| crystal | system | theory | remark | energy of the transition state less that on the clean surface, both relative to the gas [eV] |
|---|---|---|---|---|
| the reaction Ti(N(CH3)2)3(Cp)* → Ti(N(CH3)2)2(Cp)* + N(CH3)2* on Si-terminated C54-TiSi2(111) precovered with 17.6 Ti per nm² | 1.82 nm² cell | r²SCAN+rVV10//rev-vdW-DF2 | the same calculation in rev-vdW-DF2 missed its lab check on clean surfaces' barriers; the surface itself rearranges; it binds differently on the clean surface | -2.58 |